According to ωB97M-V/C-PCM//B3LYP-D4, the rupture of the Si–N linkage of Si(NH2)2(OH)–NHSiH3 (a molecular model of silicon nitride) by H3PO4 and H3O⁺ acting together in water (3 further explicit waters, etchant at 1 mol/L, its parts already together, associative path) (remark: this method missed its lab check) has a free energy of the pre-reaction complex with respect to the isolated reactants at 25 °C of -18.0 kJ mol⁻¹, a ΔG_TS1 relative to the sum of the isolated reactants (Si–O bond making, T = 25 °C) of -20.9 kJ mol⁻¹, a ΔG(INT1, adduct) at 25 °C relative to separated reactants of -85.9 kJ mol⁻¹, a ΔG‡(TS2, H transfer) measured from the separated reactants at 25 °C of -22.0 kJ mol⁻¹, a second-intermediate free energy referenced to the free reactants (adduct, 25 °C) of -51.4 kJ mol⁻¹ and a Gibbs free energy of TS3 (H transfer) relative to the separated reactants at 25 °C of -34.9 kJ mol⁻¹.